## TaWCN [#25]
PBEsol results
D(E) averaged from about 0.2 eV below to about 0.2 eV above EF: 0.094 states/eV per atom

## Ta2GeO2, sheet
PBE results
D(E) averaged from about 0.2 eV below to about 0.2 eV above EF: 0.648 states/eV per atom

## SnVS₄, freestanding sheet
PBEsol results
D(E) averaged from about 0.2 eV below to about 0.2 eV above EF: 0.425 states/eV per atom
spin polarization P close to the Fermi level: 50.14 %
largest single-site spin moment (m_max): 0.623 Bohr magnetons

## TiWSi₄ [#22], under biaxial strain of -0.8% in the (001) plane
PBE results
D(E) averaged from about 0.2 eV below to about 0.2 eV above EF: 0.319 states/eV per atom
energy difference ΔE with respect to the unstrained lattice: 1.679 meV/atom
mean biaxial stress (tension positive): -2.408 GPa